Simulation summary

compound & space group & system & theory & remark & result & measured \\
\hline
In5Sn2 & C2/m & +1.5% uniaxial strain along [100], other dimensions held & DFT-PBEsol & - & energy relative to the unstrained structure 0.794 meV per atom; uniaxial tensile stress (negative in compression) 1.167 GPa & - \\
Sc2Ru4GaZn & P4/mmm & - & PET-MAD-S 1.6 (machine-learned potential) & - & volume 14.9 Å³ per atom & - \\
C₁₂H₈AuN₅O₃ & C2, monoclinic & - & SevenNet-l3i5+D3(BJ) (machine-learned potential) & - & formation energy from the elements -0.01 eV per atom & - \\
HgO & P3221 & - & rev-vdW-DF2 & - & C$_{44}$ 12.94 GPa; Poisson's ratio (Voigt–Reuss–Hill average) 0.328 & - \\
VPbO$_{2}$ & #166 & - & DFT (LDA) & - & magnetic moment per atom 0.44 μB per atom & - \\
Cs$_{2}$PdHgBr$_{6}$ & #139 & - & DFT-HSE06 & doubtful: two programs disagree under PBEsol & R at 589 nm 13.35 %; Im(ñ) at 589 nm 0.000 & - \\
Ru$_{3}$Co$_{2}$Al$_{5}$ & #166 & under 3 GPa & DFT-PBEsol & - & R at 589 nm 48.27 %; n at 589 nm 2.927; Im(ñ) at 589 nm 2.685; n at 193 nm 2.520; Im(ñ) at 193 nm 1.788 & - \\
Nb5Mo3 & P4/mmm & at 20 GPa & DFT-r2SCAN & doubtful: two programs disagree under PBEsol & n at 589 nm 3.458; Im(ñ) at 589 nm 3.949 & - \\
Li$_{2}$MgSiS$_{4}$ & #82 & (001)-plane biaxial strain: +2% & DFT-HSE06 & - & lattice parameter a 5.697 Å; lattice parameter c 10.10 Å; density ρ 1.972 g/cc; mean nearest-neighbour (NN) spacing 2.258 Å; minimum first-shell distance around Si 2.130 Å; longest Si–neighbour distance in the first coordination sphere 2.130 Å & - \\
Co$_{3}$Cu & #59 & - & PBEsol+DMFT & - & maximum PM-phase persistent d-shell moment 0.949 Bohr magnetons; highest instantaneous on-site magnetic moment of the d electrons 1.635 Bohr magnetons; m*/m$_{band}$ 2.596 & - \\
BaSbAsO6 & P312 & - & DFT (LDA) & - & volume 14.3 Å³ per atom & - \\
Li3NpS4 & Pmmm & - & MACE-MPA-0 (machine-learned potential) & - & volume 19.3 Å³ per atom & - \\
Si$_{2}$CO$_{6}$ & #5 & - & DFT-PBEsol & - & lattice parameter a 7.570 Å; lattice parameter b 4.842 Å; lattice parameter c 5.092 Å; density ρ 2.922 g/cc; mean nearest-neighbour (NN) spacing 1.488 Å; conventional-cell β 91.17 degrees & - \\
MnZn$_{3}$Te$_{2}$Se$_{2}$ & #35 & using the MnNi$_{3}$Te$_{2}$Se$_{2}$ cell parameters & DFT-r2SCAN & - & K$_{0}$ 85 GPa & - \\
Au2ZnIn3 & Pn-3m & on the lattice of Au2Al3Zn & WC & - & calculated energy band gap 0.00 eV & - \\
Mn$_{2}$S$_{3}$ (manganese(III) sulfide) & #167 & (0001)-plane biaxial strain: -0.5% & DFT-r2SCAN & - & magnetic moment per atom 0.00 μB per atom & - \\
W$_{4}$Ru$_{3}$Al & #47 & - & TPSS & - & D(E) averaged from about 0.2 eV below to about 0.2 eV above E$_{F}$ 1.105 states/eV per atom & - \\
MnPd$_{4}$Ni & #2 & - & HSE12s & - & calculated energy band gap 0.00 eV & - \\
RaSr$_{2}$Hg$_{6}$As$_{6}$ & #162 & - & SCAN & - & calculated energy band gap 0.00 eV & - \\
Ti$_{2}$Rh & #139 & under 10 GPa & r2SCAN+SOC & - & calculated energy band gap 0.00 eV & Ti2Rh (phase not stated) at ambient pressure: band gap 0 eV (a metal, no gap) \\
Ru$_{3}$Ag$_{2}$Co$_{7}$ & #156 & - & PBEsol+DMFT & - & maximum PM-phase persistent d-shell moment 1.007 Bohr magnetons; highest instantaneous on-site magnetic moment of the d electrons 1.678 Bohr magnetons; m*/m$_{band}$ 2.247 & - \\
Y5Ti3N8 & R-3m & -1.6% uniaxial strain along [1-100] & HISS & - & volume 12.1 Å³ per atom & - \\
Ru$_{3}$CoNiAl$_{5}$ & #99 & under 8 GPa & TM & - & D(E) averaged from about 0.2 eV below to about 0.2 eV above E$_{F}$ 0.524 states/eV per atom & - \\
WSSe & #6 & ε_[001] = +0.75%, uniaxial & rev-vdW-DF2 & - & volume 19.5 Å³ per atom & - \\
Ta₂Co₂AlBi & No. 122 & - & SevenNet-0 (machine-learned potential) & - & K$_{0}$ 146 GPa & - \\
Sn$_{3}$SiO & #63 & - & DFT-r2SCAN & - & formation energy from the elements -0.01 eV per atom & - \\
Ca$_{4}$Bi$_{2}$O & #139 & - & DD-r2SCANH & - & calculated energy band gap 1.65 eV & - \\
layered perovskite potassium tetrafluoromanganate(II) & - & - & DFT-HSE06 & - & maximum spin magnetic moment on a single atom 4.640 Bohr magnetons & ordered moment 4.54 μB (K2NiF4 type, single crystal, for Mn, 4.2 K, neutron scattering) \\
Ni8Bi2P & Immm & - & DFT-r2SCAN & - & D(E) averaged from about 0.4 eV below to about 0.4 eV above E$_{F}$ 0.819 states/eV per atom & - \\
MgAl$_{2}$Te$_{4}$ & #40 & - & sX-LDA & - & calculated energy band gap 1.28 eV & - \\
Sc$_{3}$SnN$_{2}$ & #194 & - & DFT-PBEsol & - & lowest q = 0 optical phonon frequency ν$_{opt}$ (minus sign if imaginary) 59.88 1/cm & - \\
Ga$_{2}$ScB$_{2}$N$_{5}$ & #160 & - & DFT-PBEsol & - & volume 9.6 Å³ per atom & - \\